DFT (PBEsol) predicts that SrPbZr2O6 (space group I-42m) (+2% uniaxial strain along [100]) has a lattice constant c of 8.320 Å, a density of 6.811 g/cm³, a mean distance to the nearest neighbour of 2.194 Å, a shortest distance from O to its first shell of neighbours of 2.080 Å, a longest distance from O to its first shell of neighbours of 2.105 Å and a mean transverse strain of -0.513 %.
In the lab, unstrained BN (α, hexagonal, P-6m2) shows a = 2.504, c = 6.661 Å. rev-vdW-DF2 predicts that boron nitride (space group No. 187) (ε$_{biax}$ = -2.4% in the (0001) plane) (remark: doubtful) has a lattice constant c of 6.467 Å.
DFT (PBEsol) gives LaNd3Zr4O14 (space group R-3m) (-1.5% biaxial strain in the (11-20) plane) a lattice constant c of 18.18 Å, a density of 6.527 g/cm³, a mean distance to the nearest neighbour of 2.130 Å, a shortest distance from O to its first shell of neighbours of 2.065 Å, a longest distance from O to its first shell of neighbours of 2.331 Å and a strain normal to the (11-20) plane of 1.221 %.
DFT (PBE) gives Ti5CoSb2 (space group I4/mcm) (-3% biaxial strain in the (100) plane) a lattice constant c of 4.915 Å, a density of 6.691 g/cm³, a mean distance to the nearest neighbour of 2.569 Å, a shortest distance from Co to its first shell of neighbours of 2.457 Å, a longest distance from Co to its first shell of neighbours of 2.559 Å and a strain normal to the (100) plane of 2.657 %.
DFT (PBE) predicts that ZrV2H4 (space group I41/a) (+3.6% biaxial strain in the (110) plane) has a lattice constant c of 8.173 Å, a density of 5.371 g/cm³, a mean distance to the nearest neighbour of 1.859 Å, a shortest distance from H to its first shell of neighbours of 1.816 Å, a longest distance from H to its first shell of neighbours of 2.230 Å and a strain normal to the (110) plane of -3.201 %.
rev-vdW-DF2 predicts that gallium monoarsenide (space group No. 194) (remark: doubtful) has a lattice constant c of 7.460 Å.
DFT (PBEsol) predicts that La$_2$I$_3$Br$_3$ (space group No. 174) (ε$_{biax}$ = -3% in the (11-20) plane) has a lattice constant c of 4.400 Å, a density of 5.666 g/cm³, a mean distance to the nearest neighbour of 3.125 Å, a shortest distance from I to its first shell of neighbours of 3.224 Å, a longest distance from I to its first shell of neighbours of 4.205 Å and a strain normal to the (11-20) plane of 3.849 %.
DFT (PBEsol) gives BaPbS2 (space group R-3m) (-2% uniaxial strain along [11-20]) a lattice constant c of 21.37 Å, a density of 5.912 g/cm³, a mean distance to the nearest neighbour of 3.030 Å, a shortest distance from Pb to its first shell of neighbours of 3.002 Å, a longest distance from Pb to its first shell of neighbours of 3.023 Å and a mean transverse strain of 0.646 %.
DFT (PBE) gives Tl6Sb5Bi (space group P-4m2) (-3% uniaxial strain along [100]) a lattice constant c of 20.82 Å, a density of 7.167 g/cm³, a mean distance to the nearest neighbour of 2.940 Å, a shortest distance from Tl to its first shell of neighbours of 2.930 Å, a longest distance from Tl to its first shell of neighbours of 3.010 Å and a mean transverse strain of 1.031 %.
Measurements on MnTe (P63/mmc) find a = 4.132, c = 6.712 Å (NiAs type). DFT (PBEsol) gives MnTe (space group P63/mmc) (remark: doubtful) a lattice constant c of 6.190 Å.
DFT (PBEsol) gives SrCuNiAs$_2$ (space group No. 119) (under uniaxial strain of +3% in the [100] direction) a lattice constant c of 10.11 Å, a density of 6.726 g/cm³, a mean distance to the nearest neighbour of 2.563 Å, a shortest distance from As to its first shell of neighbours of 2.388 Å, a longest distance from As to its first shell of neighbours of 2.434 Å and a mean transverse strain of -0.921 %.
DFT (PBE) gives W$_3$MoO$_{12}$ (space group No. 75) (ε$_{biax}$ = -1.5% in the (001) plane) (remark: doubtful) a lattice constant c of 8.190 Å and a strain normal to the (001) plane of 0.827 %.